First-principles data

## reaction of adsorbed MoO2Cl2 with adsorbed Si(CH3)3 to form adsorbed MoO2Cl and SiCl(CH3)3 on Mo(110)
harmonic transition-state theory on rev-vdW-DF2 results
remark: this method missed its lab check on barriers
log10 of the forward rate constant in s⁻¹ (200 °C, per site at unit coverages): -10.3
log10 of the forward rate constant in s⁻¹ (300 °C, per site at unit coverages): -5.9
log10 of the forward rate constant in s⁻¹ (400 °C, per site at unit coverages): -2.8
log10 of the backward rate constant in s⁻¹ (300 °C, per site at unit coverages): 3.8

## H transfer from H2O* to Me-amd* to form HMe-amd* and OH* on Ru(10-15), HMe-amd: N,N'-dimethylacetamidine, Me-amd: N,N'-dimethylacetamidinate
harmonic transition-state theory on r2SCAN+rVV10//rev-vdW-DF2 results
remark: the same calculation in rev-vdW-DF2 missed its lab check on barriers; no saddle, as the path falls straight to the products
log10 of the forward rate constant in s⁻¹ (200 °C, per site at unit coverages): 7.6
log10 of the forward rate constant in s⁻¹ (300 °C, per site at unit coverages): 8.2
log10 of the forward rate constant in s⁻¹ (400 °C, per site at unit coverages): 8.6
log10 of the backward rate constant in s⁻¹ (300 °C, per site at unit coverages): 7.1

## surface step CH2C(O)CHC(CH)O* + O* → CH2C(O)CHC(C)O* + OH* on the (211) face of rhodium
harmonic transition-state theory on rev-vdW-DF2 results
remark: this method missed its lab check on barriers
log10 of the forward rate constant in s⁻¹ (200 °C, per site at unit coverages): -0.7
log10 of the forward rate constant in s⁻¹ (300 °C, per site at unit coverages): 1.7
log10 of the forward rate constant in s⁻¹ (400 °C, per site at unit coverages): 3.5
log10 of the backward rate constant in s⁻¹ (300 °C, per site at unit coverages): -1.9